DFT results

* HfZrB (P2/m), -1.6% biaxial strain in the (001) plane: r2SCAN cell length a 5.429 Å, unit-cell edge length b 3.130 Å, unit cell dimension c 11.57 Å, ρ_calc 9.593 g cm⁻³, average nearest-neighbor distance ⟨d_NN⟩ 2.467 Å, minimum first-shell distance around Zr 2.512 Å
* Al4GeSb2Se (I-42m): PBEsol CBM effective mass 0.12 m0